Calculated properties

Task: estimate the r2SCAN result for F diffusion along the coincidence interface of W(110) with N-terminated TiN(111) (surface cell ratio 14:13, misorientation 0.8°, ε1 = 0.8% and ε2 = -2.2% in TiN) (remark: this method missed its lab check; an idealized interface; metastable, as the host can rebuild around the defect).
Answer: migration barrier of the interstitial F (along [-111]) 1.88 eV and migration barrier of the interstitial F (along [1-12]) 1.88 eV

Q: What does RPBE give for F diffusion along the coincidence interface between Rh (111) and the Al-terminated (0001) face of α-Al₂O₃ (surface cell ratio 3:1, misorientation 30°, ε1 = -2.2% and ε2 = -2.2% in Al₂O₃) (remark: the same calculation in r2SCAN missed its lab check; an idealized interface; some host atoms leave their sites in the lowest form; the cell's two interfaces act on each other across the thin layer)?
A: The migration barrier of the interstitial F (along [-101]) is 0.52 eV and the migration barrier of the interstitial F (along [1-21]) is 0.52 eV.